{"compound": "reduced-density amorphous InGaZnO4 (ρ = 4.75 g cm⁻³)", "system": "In atom (neighbours O at 2.05, 2.07, 2.09 and 2.10 Å; nearest metal Ga at 3.17 Å; 4.37 Å from the defect) at an O vacancy (charge +1; the missing O was bonded to 1 In and 2 Ga; nearest metals In at 1.7 Å, Ga at 1.8 Å, Ga at 2.3 Å, Ga at 3.2 Å and Ga at 3.6 Å)", "method": "r2SCAN", "remark": "a learned potential made the glass; this form is never the stable one in HSE06", "net s spin on the atom (in its PAW sphere) [electrons]": 0.002, "net p spin on the atom (in its PAW sphere) [electrons]": 0.001, "net d spin on the atom (in its PAW sphere) [electrons]": 0.000}